{"formula": "trigonal C2Ga2TaV3", "sg": "P3m1", "case": "(11-20)-oriented surface, 7.4 Å thin film", "xc": "HSE", "theoretical VBM–CBM gap [eV]": 0.00}
{"formula": "Ba2PtSi", "sg": "Amm2", "case": "Ge substituting for Si, 1 in 8", "xc": "GGA-PBEsol", "substitution energy E_sub [eV]": -0.10}
{"formula": "Rb4K4Ag4As3P", "sg": "Cm", "xc": "HSE", "atomic volume [Å³ per atom]": 31.6}
{"formula": "tetragonal Al6Ni3PtRu2", "sg": "P4/mmm", "case": "substitutional Fe impurity at the Ru site (Fe_Ru), 1-in-8 replacement", "xc": "r²SCAN", "mean density of states in a window of roughly ±0.4 eV centred on E_F [states/eV per atom]": 0.380}
{"formula": "tetragonal Bi2BrClO2", "sg": "P4mm", "case": "freestanding sheet, 2-layer stack", "xc": "rev-vdW-DF2", "theoretical VBM–CBM gap [eV]": 2.33}
{"formula": "tetragonal O4PtTi", "sg": "I4_1md", "case": "substitutional F impurity at the O site (F_O) (next to 2 Pt and 1 Ti), 1-in-24 replacement", "xc": "r2SCAN+D3(BJ)-ATM", "theoretical largest gap near E_F [eV]": 0.867, "theoretical HOMO-LUMO energy gap ΔE_HL [eV]": 0.000}
{"formula": "MgRu2Sn2", "sg": "P4/mbm", "xc": "GGA-PBEsol", "bulk modulus B_0 [GPa]": 148}
{"formula": "hexagonal Ta", "sg": "P6_3/mmc", "case": "Zr on a lattice site (Zr_Ta) (16-fold site), 1-in-36 replacement", "xc": "PET-MAD-S 1.6 (machine-learned potential)", "substitution energy E_sub [eV]": -0.36}
{"formula": "Cu5In", "sg": "P-62m", "case": "(10-10) surface, 11.9 Å film", "xc": "SG4", "electron work function [eV]": 4.40}
{"formula": "Sn4GeS4Se6", "sg": "P3m1", "case": "Bi substituting for Sn (site 2 of 4), 1 in 12", "xc": "SCAN+rVV10", "remark": "doubtful: it includes the strain energy of another functional's geometry", "substitution energy E_sub [eV]": 1.23}
{"formula": "trigonal HfN3Y2", "sg": "P-3m1", "case": "substitutional Zr impurity at the Hf site (Zr_Hf), 1-in-4 replacement", "xc": "r²SCAN", "unit cell dimension a [Å]": 3.352, "lattice constant c [Å]": 8.304, "average distance from the dopant site to its 6 nearest neighbors [Å]": 2.312, "atomic volume change ΔΩ/Ω_0 [%]": 0.357}
{"formula": "orthorhombic HgTe2Zn", "sg": "Pmn2_1", "case": "(100)-oriented surface, 6.6 Å thin film", "xc": "GGA-PBEsol", "ionisation energy [eV]": 5.07}
{"formula": "monoclinic Hf3S4Se4V", "sg": "Pm", "case": "freestanding sheet, 2-layer stack", "xc": "rVV10", "mean density of states in a window of roughly ±0.2 eV centred on E_F [states/eV per atom]": 0.376, "DOS spin polarization near E_F [%]": 87.06, "largest single-site spin moment (m_max) [μB]": 1.161}
{"formula": "tetragonal Cr5N4Nb3", "sg": "P4mm", "case": "substitutional vanadium impurity at the Cr site (site 2 of 5), 1-in-20 replacement", "xc": "GGA-PBEsol", "remark": "doubtful", "mean density of states in a window of roughly ±0.4 eV centred on E_F [states/eV per atom]": 0.433, "DOS spin polarization near E_F [%]": 5.12, "total magnetic moment per cell [μB]": 6.687, "largest single-site spin moment (m_max) [μB]": 1.961}
{"formula": "tetragonal Ag7Cu", "sg": "P4/mmm", "xc": "r2SCAN+SOC", "mean density of states in a window of roughly ±0.4 eV centred on E_F [states/eV per atom]": 0.265}
{"formula": "rhombohedral Al3PtRu4Ti2", "sg": "R3m", "case": "(11-20)-oriented surface, 8.5 Å thin film", "xc": "PET-OMat-S (machine-learned potential)", "surface energy [J m-2]": 2.29}
{"formula": "orthorhombic As2Cr", "sg": "Cmc2_1", "case": "(100)-oriented surface, 9.1 Å thin film", "xc": "GGA-PBEsol", "remark": "doubtful", "net magnetic moment μ [μ_B/atom]": 0.23}
{"formula": "SmCd2", "case": "(10-10) film, about 9 Å thick", "xc": "r²SCAN", "electron work function [eV]": 4.10}
{"formula": "Co3Si", "case": "thin film exposing the (100) face, approx. thickness 8 Å, Fe instead of the outermost Co", "xc": "HSE12s", "theoretical VBM–CBM gap [eV]": 0.00}
{"formula": "orthorhombic CN2Nb3", "sg": "Cmc2_1", "case": "neutral Nb vacancy (V_Nb) (next to 1 C and 5 N), relative to the pure elements, supercell of 24 atoms", "xc": "r²SCAN", "E_form [eV]": 3.03}
{"formula": "MgPb5Cu4In4", "sg": "C2/m", "xc": "PET-OMat-S (machine-learned potential)", "formation energy from the elements [eV/atom]": 0.11}
{"formula": "monoclinic Ni2Ti3Zr2", "sg": "C2/m", "case": "substitutional Ag impurity at the Ni site (Ag_Ni), 1-in-8 replacement", "xc": "HSE", "remark": "doubtful: it includes the strain energy of another functional's geometry", "substitution energy E_sub [eV]": 1.70}
{"formula": "AlRu4Ta2Ti", "case": "thin film exposing the (110) face, approx. thickness 9 Å, Ir instead of the outermost Al", "xc": "HISS", "theoretical VBM–CBM gap [eV]": 0.00}
{"formula": "wurtz-stannite Cu2HgS4Si", "case": "substitutional As impurity at the Hg site (As_Hg), 1-in-4 replacement", "xc": "OFR2", "total magnetic moment per cell [μB]": 1, "largest single-site spin moment (m_max) [μB]": 0.310}